First-principles data

At the r2SCAN level, Na2CdGeF8 (space group Cmmm, No. 65) shows a number of 4d electrons per cadmium atom in filled states of 9.9, a band center ε_4d − E_VBM of occupied Cd states of -5.15 eV, a number of 4s electrons per germanium atom in filled states of 0.5, a band center ε_4s − E_VBM of occupied Ge states of -7.52 eV, a number of 4p electrons per germanium atom in filled states of 0.7 and a band center ε_4p − E_VBM of occupied Ge states of -4.71 eV.
At the r2SCAN+rVV10 level, Y4GeTe2Se (space group P2/m, No. 10) shows a number of 4d electrons per yttrium atom in filled states of 2.1, a barycentre of the filled part of the Y 4d band referenced to the Fermi energy of -3.27 eV, a number of 4s electrons per germanium atom in filled states of 1.3, a barycentre of the filled part of the Ge 4s band referenced to the Fermi energy of -8.62 eV, a number of 4p electrons per germanium atom in filled states of 3.3 and a barycentre of the filled part of the Ge 4p band referenced to the Fermi energy of -2.16 eV.
At the r2SCAN level, Zr5AgPb3 (space group P63/mcm) shows a number of 6p electrons per lead atom in filled states of 3.0 and a barycentre of the filled part of the Pb 6p band referenced to the Fermi energy of -2.56 eV.
At the r2SCAN+U level, BaNbV2O8 (space group P-3m1, No. 164) shows a number of 2p electrons per oxygen atom in filled states of 4.8 and a barycentre of the filled part of the O 2p band referenced to the Fermi energy of -5.18 eV.
At the r2SCAN level, Li2La3CmSb2O12 (space group P1, No. 1) shows a number of 5d electrons per lanthanum atom in filled states of 1.1, a band center ε_5d − E_VBM of occupied La states of -2.61 eV, a number of 4f electrons per lanthanum atom in filled states of 0.2, a band center ε_4f − E_VBM of occupied La states of -1.76 eV, an occupation number n_6d per Cm atom of 1.1 and a centre of the filled Cm 6d band with respect to the valence band maximum of -2.65 eV.
According to r2SCAN, Zn3B7O13Cl (space group F-43c, No. 219) has a number of 3d electrons per zinc atom in filled states of 10, a band center ε_3d − E_VBM of occupied Zn states of -4.03 eV, a number of 2p electrons per boron atom in filled states of 1.0, a band center ε_2p − E_VBM of occupied B states of -5.60 eV, a number of 2p electrons per oxygen atom in filled states of 5.0 and a band center ε_2p − E_VBM of occupied O states of -3.41 eV.
According to r2SCAN, Ca2FeRhSn4 (space group Amm2, No. 38) has a number of 3d electrons per iron atom in filled states of 6.8, a barycentre of the filled part of the Fe 3d band referenced to the Fermi energy of -2.56 eV, a number of 4d electrons per rhodium atom in filled states of 8.6, a barycentre of the filled part of the Rh 4d band referenced to the Fermi energy of -2.46 eV, a number of 5s electrons per tin atom in filled states of 1.5 and a barycentre of the filled part of the Sn 5s band referenced to the Fermi energy of -7.56 eV.
According to r2SCAN, Hf2Rh2SbAs (space group Pm, No. 6) has a number of 5p electrons per antimony atom in filled states of 3.6, a band center ε_5p − E_VBM of occupied Sb states of -3.66 eV, a number of 4s electrons per arsenic atom in filled states of 1.6, a band center ε_4s − E_VBM of occupied As states of -11.61 eV, a number of 4p electrons per arsenic atom in filled states of 3.7 and a band center ε_4p − E_VBM of occupied As states of -3.73 eV.
At the r2SCAN level, PuPd6Hg (space group P4/mmm, No. 123) shows a number of 5d electrons per mercury atom in filled states of 9.9 and a barycentre of the filled part of the Hg 5d band referenced to the Fermi energy of -7.26 eV.
At the r2SCAN level, SrZrF6 (space group Fm-3m, No. 225) shows a number of 4d electrons per zirconium atom in filled states of 1.5, a band center ε_4d − E_VBM of occupied Zr states of -1.89 eV, a number of 2p electrons per fluorine atom in filled states of 5.6 and a band center ε_2p − E_VBM of occupied F states of -0.90 eV.
At the r2SCAN+rVV10 level, BaSr2SbN (space group P4/mmm) shows a number of 5p electrons per barium atom in filled states of 5.9, a barycentre of the filled part of the Ba 5p band referenced to the Fermi energy of -13.43 eV, a number of 5s electrons per antimony atom in filled states of 1.8, a barycentre of the filled part of the Sb 5s band referenced to the Fermi energy of -8.83 eV, a number of 5p electrons per antimony atom in filled states of 4.8 and a barycentre of the filled part of the Sb 5p band referenced to the Fermi energy of -2.03 eV.
At the r2SCAN+rVV10 level, Sm3Au3Bi4 (space group I-43d, No. 220) shows a number of 6p electrons per bismuth atom in filled states of 3.6 and a band center ε_6p − E_VBM of occupied Bi states of -2.52 eV.
According to r2SCAN, Hf3CP2 (space group P-3m1, No. 164) has a number of 5d electrons per hafnium atom in filled states of 3.0, a number of 2p electrons per carbon atom in filled states of 3.4, a barycentre of the filled part of the C 2p band referenced to the Fermi energy of -3.71 eV, a number of 3p electrons per phosphorus atom in filled states of 3.8 and a barycentre of the filled part of the P 3p band referenced to the Fermi energy of -4.38 eV.
According to r2SCAN+rVV10, Ba2Po3 (space group P-1, No. 2) has a number of 5p electrons per barium atom in filled states of 6.0, a band center ε_5p − E_VBM of occupied Ba states of -13.65 eV, a number of 6p electrons per polonium atom in filled states of 4.9 and a band center ε_6p − E_VBM of occupied Po states of -1.85 eV.
According to r2SCAN, Na2Cm2Ti3O10 (space group I4/mmm) has a number of 2p electrons per oxygen atom in filled states of 4.9 and a band center ε_2p − E_VBM of occupied O states of -2.52 eV.
At the r2SCAN+U level, RbZn2NpCl8 (space group R-3, No. 148) shows a number of 4p electrons per rubidium atom in filled states of 6.0, a band center ε_4p − E_VBM of occupied Rb states of -9.95 eV, a number of 3d electrons per zinc atom in filled states of 10, a band center ε_3d − E_VBM of occupied Zn states of -6.26 eV, a number of 6d electrons per neptunium atom in filled states of 1.6 and a number of 5f electrons per neptunium atom in filled states of 4.2.
According to r2SCAN+rVV10, BaLaAs2S6 (space group P21/c, No. 14) has a number of 5p electrons per barium atom in filled states of 6.0, a band center ε_5p − E_VBM of occupied Ba states of -12.61 eV, a number of 5d electrons per lanthanum atom in filled states of 1.8, a number of 4f electrons per lanthanum atom in filled states of 0.2, a band center ε_4f − E_VBM of occupied La states of -1.84 eV and a number of 4s electrons per arsenic atom in filled states of 1.8.
At the r2SCAN+rVV10 level, C6H10O6 (space group C2, No. 5) shows a number of 2p electrons per carbon atom in filled states of 2.4, a band center ε_2p − E_VBM of occupied C states of -5.34 eV, a number of 1s electrons per hydrogen atom in filled states of 0.7, a band center ε_1s − E_VBM of occupied H states of -5.61 eV, a number of 2p electrons per oxygen atom in filled states of 4.6 and a band center ε_2p − E_VBM of occupied O states of -3.85 eV.
According to r2SCAN+rVV10, Ag2HgSiTe2Se2 (space group C2) has a number of 4d electrons per silver atom in filled states of 9.9, a band center ε_4d − E_VBM of occupied Ag states of -3.70 eV, a number of 5d electrons per mercury atom in filled states of 10, a band center ε_5d − E_VBM of occupied Hg states of -6.99 eV, a number of 3p electrons per silicon atom in filled states of 2.4 and a number of 5s electrons per tellurium atom in filled states of 1.8.
At the r2SCAN+rVV10 level, Ac2ONI (space group I-4m2, No. 119) shows a number of 2p electrons per nitrogen atom in filled states of 3.8, a band center ε_2p − E_VBM of occupied N states of -1.18 eV, a number of 5p electrons per iodine atom in filled states of 5.2 and a band center ε_5p − E_VBM of occupied I states of -3.87 eV.
At the r2SCAN level, BaNi2P3 (space group Cmcm, No. 63) shows a number of 5p electrons per barium atom in filled states of 6.0, a barycentre of the filled part of the Ba 5p band referenced to the Fermi energy of -13.37 eV, a number of 3d electrons per nickel atom in filled states of 8.8, a barycentre of the filled part of the Ni 3d band referenced to the Fermi energy of -2.55 eV, a number of 3p electrons per phosphorus atom in filled states of 3.9 and a barycentre of the filled part of the P 3p band referenced to the Fermi energy of -3.75 eV.
At the r2SCAN+rVV10 level, Na8As2Te (space group Immm, No. 71) shows a number of 5p electrons per tellurium atom in filled states of 5.3 and a band center ε_5p − E_VBM of occupied Te states of -2.60 eV.
According to r2SCAN+U, tetragonal MnSiO3 garnet has a number of 3d electrons per manganese atom in filled states of 5.2, a band center ε_3d − E_VBM of occupied Mn states of -2.80 eV, a number of 3p electrons per silicon atom in filled states of 0.9, a band center ε_3p − E_VBM of occupied Si states of -6.74 eV, a number of 2p electrons per oxygen atom in filled states of 5.2 and a band center ε_2p − E_VBM of occupied O states of -4.77 eV.
At the r2SCAN level, Na2NbO2(AsO4) (space group C2/c, No. 15) shows a number of 2p electrons per oxygen atom in filled states of 5.0 and a band center ε_2p − E_VBM of occupied O states of -1.95 eV.
According to r2SCAN, BaTiGeO5 (space group C2/c) has a number of 5p electrons per barium atom in filled states of 5.9, a band center ε_5p − E_VBM of occupied Ba states of -9.68 eV, a number of 3d electrons per titanium atom in filled states of 1.9, a band center ε_3d − E_VBM of occupied Ti states of -2.73 eV, a number of 4s electrons per germanium atom in filled states of 0.5 and a band center ε_4s − E_VBM of occupied Ge states of -6.72 eV.
At the r2SCAN level, Ag5SbSe4 (space group Cmc21, No. 36) shows a number of 4d electrons per silver atom in filled states of 9.9, a band center ε_4d − E_VBM of occupied Ag states of -3.87 eV, a number of 5s electrons per antimony atom in filled states of 1.8, a band center ε_5s − E_VBM of occupied Sb states of -9.16 eV, a number of 5p electrons per antimony atom in filled states of 2.6 and a number of 4p electrons per selenium atom in filled states of 4.7.
At the r2SCAN+U level, Ba3NpO6 (space group C2/m, No. 12) shows a number of 5p electrons per barium atom in filled states of 5.9, a band center ε_5p − E_VBM of occupied Ba states of -10.83 eV, a number of 6d electrons per neptunium atom in filled states of 1.8, a band center ε_6d − E_VBM of occupied Np states of -2.76 eV, a number of 5f electrons per neptunium atom in filled states of 3.6 and a band center ε_5f − E_VBM of occupied Np states of -1.16 eV.
At the r2SCAN+rVV10 level, C13H12ClCuN9S (space group Cmc21, No. 36) shows a number of 3d electrons per copper atom in filled states of 9.3, a band center ε_3d − E_VBM of occupied Cu states of -2.42 eV, a number of 2p electrons per carbon atom in filled states of 2.6, a band center ε_2p − E_VBM of occupied C states of -5.69 eV, a number of 2p electrons per nitrogen atom in filled states of 3.7 and a band center ε_2p − E_VBM of occupied N states of -5.72 eV.
At the r2SCAN level, La2PdPtAl2 (space group Pmc21) shows a number of 5d electrons per platinum atom in filled states of 8.9, a barycentre of the filled part of the Pt 5d band referenced to the Fermi energy of -3.85 eV, a number of 3p electrons per aluminum atom in filled states of 2.0 and a barycentre of the filled part of the Al 3p band referenced to the Fermi energy of -2.63 eV.
According to r2SCAN, Ni6Zn5Ga (space group P2/m, No. 10) has a number of 3d electrons per nickel atom in filled states of 9.0, a barycentre of the filled part of the Ni 3d band referenced to the Fermi energy of -1.90 eV, a number of 3d electrons per zinc atom in filled states of 10, a barycentre of the filled part of the Zn 3d band referenced to the Fermi energy of -7.53 eV, a number of 4s electrons per gallium atom in filled states of 1.4 and a barycentre of the filled part of the Ga 4s band referenced to the Fermi energy of -7.73 eV.
At the r2SCAN+rVV10 level, C4H7GaO8 (space group Ibam, No. 72) shows a number of 4s electrons per gallium atom in filled states of 0.5, a band center ε_4s − E_VBM of occupied Ga states of -6.86 eV, a number of 4p electrons per gallium atom in filled states of 0.8, a band center ε_4p − E_VBM of occupied Ga states of -4.79 eV, a number of 1s electrons per hydrogen atom in filled states of 0.5 and a band center ε_1s − E_VBM of occupied H states of -6.00 eV.
At the r2SCAN level, ScPdPtCu (space group I-4m2, No. 119) shows a number of 3d electrons per copper atom in filled states of 9.8 and a barycentre of the filled part of the Cu 3d band referenced to the Fermi energy of -2.57 eV.